DFT results

When a (11-20)-oriented surface of Ag2AuPt (R-3m, no. 166) (8.4 Å slab) is calculated with PBEsol (remark: doubtful), the density of states N(E) averaged over approximately EF ± 0.2 eV is 0.590 states/eV per atom.